First-principles data

At the LDA level, the (10-10) surface of hexagonal Be3N2 (9.8 Å slab) (remark: doubtful: it includes the strain energy of another functional's geometry) shows a surface energy of 2.3 J/m².
At the mBEEF level, the (110) surface of RbAuC2 (P4/mmm) (6.3 Å film) (remark: doubtful: it includes the strain energy of another functional's geometry) shows a surface energy of 0.2 J/m².
According to PET-OMAD-S (machine-learned potential), the (010) surface of Zr5C4N (Immm) (7.0 Å film) has a surface energy of 1.8 J/m².
According to r2SCAN, the (110) surface of La4RuAu (C2/c, monoclinic) (13.9 Å slab) has a surface energy of 0.7 J/m².
At the mBEEF level, the (010) surface of Ir2S3 (Pbcn, orthorhombic) (6.0 Å slab) (remark: doubtful: it includes the strain energy of another functional's geometry) shows a surface energy of 1.3 J/m².
According to SevenNet-0 (machine-learned potential), the (110) surface of elpasolite Rb2NaCrF6 (5.9 Å slab) has a surface energy of 0.4 J/m².
According to PET-OMat-S (machine-learned potential), the (001) surface of B20 MnSi (6.7 Å slab) has a surface energy of 2.1 J/m².
At the HSE06 level, the (010) surface of Cs2PdS2 (Immm, orthorhombic) (18.4 Å slab) shows a surface energy of 0.5 J/m².
At the PET-MAD-S 1.6 (machine-learned potential) level, the (010) surface of La2AgSi (P2_1/m, monoclinic) (8.8 Å slab) shows a surface energy of 1.0 J/m².
At the PET-OMat-S (machine-learned potential) level, the (010) surface of Hf5Zn (Cmmm, orthorhombic) (12.9 Å slab) shows a surface energy of 1.7 J/m².
According to MACE-MPA-0 (machine-learned potential), the (11-20) surface of PdAs2O6 (P-31m, trigonal) (4.9 Å slab) has a surface energy of 0.4 J/m².
At the r2SCAN level, the (100) surface of AuCu3In (Imma) (8.2 Å film) shows a surface energy of 1.3 J/m².
According to PBEsol, the (110) surface of Hf5Fe4Al (P4/mmm, tetragonal) (8.8 Å slab) has a surface energy of 2.2 J/m².
At the PBEsol level, the (100) surface of ScCuOS (P4/nmm, tetragonal) (14.4 Å slab) (remark: doubtful: the cells may differ in a second way, such as a distortion that only some of them made, so their differences needn't come from the stated change) shows a surface energy of 0.9 J/m².
According to HSE06, the (010) surface of La3Bi7 (Cmmm, orthorhombic) (13.1 Å slab) (remark: doubtful: it includes the strain energy of another functional's geometry) has a surface energy of 0.5 J/m².
According to r2SCAN+D4, the (010) surface of SrZnO2 (Pnma, orthorhombic) (8.3 Å slab) has a surface energy of 1.6 J/m².